Calculated properties

## diamond cubic Si (Fd-3m), Ga on Si's site next to Te on Si's site, charge 0, spin 1/2, about C3v symmetry, nucleus: Si with 4 Si at 2.35 to 2.36 Å, 3.65 Å from the atom with the most spin, mean of 6 alike
HSE06 hybrid DFT results
remark: the cell is far too small for this state; sensitive to the k-mesh; the isotropic part lacks core polarization
isotropic ²⁹Si hyperfine parameter A_iso: -10.3 MHz
²⁹Si anisotropic hyperfine parameter b (with A∥ = a + 2b): -0.47 MHz

## HF2⁻-mediated Si–O bond scission in aqueous Si(OH)3-OTi(OH)3 (a molecular model of titanium silicate), plus 3 explicit H2O, etchant conc. 1 M, proceeding associatively
ωB97M-V/SMD//B3LYP-D4 results
remark: this method missed its lab check; the change with temperature is unreliable; the metal has fewer neighbors than in many solids, so may react far more easily than its film; the metal may hold too few waters; forms with a further bridge, which can be much lower, were left out
ΔG‡(80 °C, largest rise from reactants or any earlier minimum): 35.6 kJ/mol
common logarithm of the transition-state theory (TST) rate per bond per second in 1 molar etchant at 80 °C: 7.6

## otherwise H-passivated 4H-SiC(0001), reaction H(g) + NH2* → NH* + H2(g) (abstraction by a radical) at a surface Si atom, adjacent Si-H group, surface supercell of 0.98 nm²
transition-state theory on RPBE//r2SCAN+rVV10 results
remark: r2SCAN+rVV10 missed its lab check on barriers
log10 r (r in s⁻¹ per free site), from the gas phase at 1 Torr and 1100 °C: 3.1
log10 r (r in s⁻¹ per free site), from the gas phase at 1 Torr and 1350 °C: 3.4
log10 r (r in s⁻¹ per free site), from the gas phase at 1 Torr and 1600 °C: 3.7

## monoclinic HfO2 (P21/c), Lu on Hf's site next to interstitial Li, charge +1, spin 1/2, about C1 symmetry, nucleus: O with 2 Hf at 2.14 to 2.16 Å and 1 Lu at 2.31 Å, with the most spin
r2SCAN on HSE06 geometries results
CQ(¹⁷O): -10.9 MHz
Voronoi spin population of the atom: 0.614 electrons

## β-Si3N4, As-on-N substitution, 6h N site, -2 charge state, off-site relaxed As, carrier–phonon scattering neglected, defect density 1×10²⁰ /cm³, isotropic average
PBEsol (partly with r2SCAN force constants) + T-matrix and Boltzmann transport results
remark: the same calculation in r2SCAN missed its lab check on dopants that give free carriers; the defect's scattering is probably a little low; may not be converged in the phonon mesh; this method makes the pure crystal's conductivity far too high
300 K lattice thermal conductivity with phonon MFPs boundary-limited to 20 nm: 13.7 W/m-K
300 K lattice thermal conductivity with phonon MFPs boundary-limited to 100 nm: 22.1 W/m-K
300 K lattice thermal conductivity with phonon MFPs boundary-limited to 1000 nm: 33.5 W/m-K

## B–O scission by H3PO4(aq) + H3O⁺(aq) in borosilicate glass modeled as the BF2–OSi(OH)3 cluster, reactants plus 3 explicit H2O, preformed etchant complex conc. 1 M, associative mechanism
LC-ωPBE-D3(BJ)/SMD//B3LYP-D4 results
remark: this method missed its lab check
G_rel of the product complex (25 °C, reference: infinitely separated reactants): -9.5 kJ/mol

## amorphous In-Ga-Zn oxide (In:Ga:Zn = 1:1:4), Zn atom (neighbours O at 1.90 and 1.92 Å; H at 1.60 Å; nearest metal Zn at 2.98 Å; 1.6 Å from the defect) at an O vacancy with one H 3.0 Å away (charge -1; as H on metal; the missing O was bonded to 1 In and 2 Zn; the metals nearest to the vacant site are In at 1.5 Å, Zn at 1.7 Å, Zn at 2.6 Å, Ga at 3.1 Å and Zn at 3.1 Å)
HSE06 on r2SCAN geometries results
remark: such values missed their lab check; a learned potential made the glass; metals trap two of the electrons, and in HSE06 such forms are almost never as stable as charge +1
C_Q (e²qQ/h) of ⁶⁷Zn: 51.1 MHz
quadrupole asymmetry parameter η: 0.22

## GaN (P63mc, no. 186), B_Ga at an a-type edge threading dislocation, Burgers vector 1/3⟨11-20⟩, line along [0001], glide plane (1-100), core structure: 8 ring, one defect per 10.4 Å of line
r2SCAN meta-GGA results
dNN(B), bulk, q = 0: 1.66 Å
Löwdin partial charge of B in the bulk for the 0 charge state: 0.41 e
relaxation volume Ω_rel in the bulk for charge state 0: -13.2 Å3

## gaseous Ta(NEt)Cl3, name: trichloro(ethylimido)tantalum
binary-encounter-Bethe (BEB) theory on G0W0 levels//ωB97X-D3(BJ) results
remark: not checked against measurements
σ_ion (total, electron impact, 12 eV): 0.452 Å²
σ_ion (total, electron impact, 15 eV): 3.03 Å²
σ_ion (total, electron impact, 20 eV): 8.48 Å²
σ_ion (total, electron impact, 30 eV): 15.8 Å²
σ_ion (total, electron impact, 50 eV): 21.4 Å²
σ_ion (total, electron impact, 70 eV): 22.4 Å²

## alpha-Al2O3, O vacancy complexed with an Y-on-Al substitution, charge 0, atom: Al with 5 O at 1.84 to 2.01 Å, 1.9 Å from the defect
PBEsol ΔSCF on r2SCAN geometries results
remark: such values missed their lab check, which had only other elements
Al 2p core-level shift relative to the perfect crystal: -0.78 eV

## CaF2 (Fm-3m, no. 225), Y-on-Ca substitution, M_tot = 1 μ_B at q = 0, M_tot = 0 μ_B at q = -1, metastable state at q = -1
HSE06 hybrid DFT results
remark: one charge is never the lowest (negative U); one charge would lose its carrier to a band; such barriers missed their lab check, and real ones can be far lower
ΔEb for electron capture, q = 0 (classical, from potential energy curves along the configuration coordinate): 0.38 eV

## single Zr atom adsorbed at an A-type, square-microfaceted step of Rh(111)
DFT (PBEsol) results
nearest-neighbor Rh distance at the step foot: 2.52 Å
Bader net atomic charge at the bottom of the step: 1.41 e
absolute Hirshfeld spin magnetic moment at the base of the step: 0.00 μ_B

## antipolar orthorhombic (Pbca) Hf0.5Zr0.5O2 with Be on 3.12% of the cation sites and compensating vacancies on 1.56% of the O sites, clamped to the polar phase's (111) plane at +2% biaxial strain, in its own lowest orientation, one quasi-random Zr16Hf15BeO63 cell
DFT (PBEsol) results
remark: not checked against measurements
relative energy with respect to the ferroelectric Pca2_1 film: 10.6 meV per formula unit

## first activated complex in the rupture of the Si–N bond of SiF3–NHSiH3 (a cluster mimicking silicon nitride) by HF2⁻ in aqueous medium, 2 further explicit waters, etchant at 1 mol/L, associative path; at this point: Si-F forms and H transfer
B3LYP-D4/C-PCM results
Si-N bond distance (bond to the leaving group): 1.669 Å
magnitude of the imaginary vibrational frequency: 56 cm^-1
Si···F distance for the bond being formed: 2.729 Å
angle of the bond being formed to the leaving-group bond: 79 deg

## conversion of adsorbed Al(C2H5)3Cl and adsorbed NiCl into adsorbed Al(C2H5)2Cl and adsorbed Ni(C2H5)Cl on Al-terminated NiAl(100)
rev-vdW-DF2 results
remark: this method missed its lab check; the saddle is only one stage's, and another may be higher; DFT didn't follow the whole path
transition-state energy relative to the separately adsorbed reactants: 0.55 eV

## AlN, H interstitial defect complexed with a Ti-on-Al substitution, charge +1, spin 1/2, about Cs symmetry, nucleus: N with 1 H at 1.03 Å, 3 Al at 1.96 to 1.98 Å and 1 Ti at 2.14 Å, 2.14 Å from the atom with the most spin
r2SCAN on HSE06 geometries results
remark: this charge is never the stable one
CQ(¹⁴N): 2.42 MHz
Voronoi spin population of the atom: 0.033 electrons